Computed values

Formula  Space group  System  Theory  Remark  Result
ordered In0.8Ga0.2P0.2Sb0.8  R3m, No. 160  -  DFT-r2SCAN  -  DOS within ~0.2 eV of EF 0.031 states/eV per atom; polycrystalline shear modulus in the Voigt-Reuss-Hill approximation 25.33 GPa; VRH-averaged elastic modulus E 64.70 GPa; C11 85.34 GPa; C12 31.00 GPa; C13 26.85 GPa
W4Nb3  I4/mmm  -  DFT (LDA)  -  DOS within ~0.2 eV of EF 0.496 states/eV per atom
ZrMoN  P4/nmm, No. 129  -  SCAN  -  DOS within ~0.2 eV of EF 0.390 states/eV per atom
Ti5VAu2  P-4m2, No. 115  -  DFT-PBEsol  -  DOS within ~0.2 eV of EF 0.828 states/eV per atom; polycrystalline shear modulus in the Voigt-Reuss-Hill approximation 86.82 GPa; VRH-averaged elastic modulus E 221.0 GPa; C11 298.7 GPa; C12 88.68 GPa; C13 93.03 GPa
LaCuAs  P6_3/mmc, No. 194  at the lattice parameters of LaAgAs  DFT (LDA)  -  DOS within ~0.2 eV of EF 0.914 states/eV per atom
Nb2MoZn  P4/mmm, No. 123  -0.75% [110] uniaxial strain  BEEF-vdW  -  DOS within ~0.2 eV of EF 0.519 states/eV per atom; strain energy 0.626 meV atom⁻¹; stress along the uniaxial loading direction (positive for tension) -1.518 GPa
TaZrCN  Pmm2, No. 25  -  r²SCAN-L  -  DOS within ~0.2 eV of EF 0.253 states/eV per atom
CoCuAl  I4mm, No. 107  -2.4% [110] uniaxial strain  DFT-r2SCAN  -  DOS within ~0.2 eV of EF 0.456 states/eV per atom; mean Fermi velocity ⟨vF⟩ 4.173 10⁵ m/s; orientationally averaged unscreened plasma frequency 4.632 eV; ⟨ρλ⟩ (orientational average) 11.27 10⁻¹⁶ Ω m²; strain energy 4.486 meV atom⁻¹; stress along the uniaxial loading direction (positive for tension) -5.107 GPa
Gd3ScO  Pm-3m, No. 221  -  LDA+U  not the ground state  DOS within ~0.2 eV of EF 0.846 states/eV per atom; spin polarisation near the Fermi level -17.26 %; largest atomic spin magnetic moment 6.980 μB
Ba2Cu3P  Pmm2, No. 25  at the lattice parameters of Ba2Pd3P  r²SCAN+rVV10  -  DOS within ~0.2 eV of EF 0.421 states/eV per atom
Ni3Sb  I4/mmm, No. 139  -  MS-PBEl  -  DOS within ~0.2 eV of EF 0.739 states/eV per atom; mean Fermi velocity ⟨vF⟩ 3.882 10⁵ m/s
In2SnPb  I-4m2, No. 119  +2% [010] uniaxial strain  DFT-PBEsol  -  DOS within ~0.2 eV of EF 0.524 states/eV per atom
ZrTi3B4  Pmm2  -  DFT-HSE06  -  DOS within ~0.2 eV of EF 0.439 states/eV per atom
SrZnO2  P4/mmm, No. 123  -  DFT-PBEsol  -  DOS within ~0.2 eV of EF 0.089 states/eV per atom; polycrystalline shear modulus in the Voigt-Reuss-Hill approximation 58.43 GPa; VRH-averaged elastic modulus E 148.8 GPa; C11 220.9 GPa; C12 145.3 GPa; C13 35.48 GPa
ordered Sn0.125Si0.875  P3m1, No. 156  (0001) in-plane biaxial strain of +3.6%  DFT-PBEsol  -  DOS within ~0.2 eV of EF 0.091 states/eV per atom; strain energy 30.99 meV atom⁻¹; average in-plane stress (tensile positive) 6.052 GPa
Ru3Al2Si  P4/mmm, No. 123  -  DFT (LDA)  -  DOS within ~0.2 eV of EF 0.599 states/eV per atom